Calculated properties

WO₃ (tungstia) [P4/nmm], selenium substitutional on tungsten (Se_W), 1-in-8 replacement
functional: HSE06
calculated largest gap near EF: 2.605 eV
calculated E_LUMO − E_HOMO: 2.605 eV
observed: undoped WO3 (γ, monoclinic I): band gap = 2.6 eV (298 K)